Simulation summary

PET-OMAD-S (machine-learned potential) predicts that an Y3Cu4Si2(110) slab (C2/m) (slab thickness = 7.6 Å) has a γ_surf of 1.5 J m⁻². DFT-r2SCAN predicts that a S atom occupying a F lattice site in SrCaNF (R3m) (1-in-13 replacement) has a cell spin magnetic moment of 1 μB and a largest single-site spin moment (m_max) of 0.133 μB.